CdI2-type VI2 (P-3m1) (-1.5% uniaxial strain along [1-100]) was studied in DD-RSH-CAM, where its largest spin moment on one atom equals 2.846 μB. Ti2S3 (C2/m) (fixed Sc2S3 cell) was studied in HSE06, where its largest spin moment on one atom equals 0.961 μB.